Y$_{2}$O$_{2}$BrI (P4mm), sheared by +6.75% between the [110] and [001] axes by r2SCAN+D3(BJ) → energy relative to the unstrained cell 4.435 meV/atom, shear stress 0.981 GPa